{"formula": "amorphous InGaZnO4 cooled from the melt at 270 K/ps", "case": "Ga atom (bonded to 5 O at 1.86 to 2.03 Å), undefected host, quenched structure no. 4", "xc": "HSE06 on r2SCAN geometries", "remark": "such values missed their lab check; a learned potential made the glass; the sign means little, as η is near 1", "⁷¹Ga quadrupole coupling constant (C_Q) [MHz]": 5.9}
{"formula": "a-Ga2O3", "case": "Ga atom (bonded to 4 O; 3.50 Å from the defect) at an O vacancy holding one H (charge +1; as H on metal; the missing O was bonded to 3 Ga; nearest metals Ga at 1.7 Å, Ga at 2.5 Å, Ga at 2.6 Å, Ga at 3.6 Å and Ga at 3.6 Å)", "xc": "LAK on r2SCAN geometries", "remark": "such values missed their lab check; a learned potential made the glass; includes a lasting rearrangement of the glass", "⁷¹Ga quadrupole coupling constant (C_Q) [MHz]": -36.6}
{"formula": "amorphous indium-gallium oxide (1:1 In:Ga)", "case": "Ga atom (bonded to 4 O at 1.80 to 1.91 Å) (the higher in coupling of 2 such), undefected host, quenched structure no. 1", "xc": "r²SCAN", "remark": "such values missed their lab check; a learned potential made the glass", "⁷¹Ga quadrupole coupling constant (C_Q) [MHz]": -16.9, "asymmetry η_Q of the quadrupole coupling tensor": 0.50}
{"formula": "amorphous In-Ga oxide (In:Ga = 1:5)", "case": "Ga atom (bonded to 4 O; 2.98 Å from the defect) at interstitial H (charge -1; as a hydroxyl; nearest metals Ga at 2.3 Å, Ga at 2.4 Å, In at 2.6 Å, Ga at 2.8 Å and Ga at 3.0 Å)", "xc": "r²SCAN", "remark": "such values missed their lab check; a learned potential made the glass; metals trap two of the electrons, and in HSE06 such forms are almost never as stable as charge +1", "⁷¹Ga quadrupole coupling constant (C_Q) [MHz]": 11.6, "asymmetry η_Q of the quadrupole coupling tensor": 0.16}
{"formula": "amorphous In-Ga-Zn oxide (In:Ga:Zn = 1:3:2)", "case": "Ga atom (bonded to 4 O; 3.24 Å from the defect) at an O vacancy holding two H (charge 0; as two H on metals; the missing O was bonded to 2 In and 1 Ga; nearest metals In at 1.8 Å, Ga at 1.8 Å, In at 2.3 Å, Ga at 3.1 Å and Ga at 3.2 Å)", "xc": "LAK on r2SCAN geometries", "remark": "such values missed their lab check; a learned potential made the glass", "⁷¹Ga quadrupole coupling constant (C_Q) [MHz]": 22.9}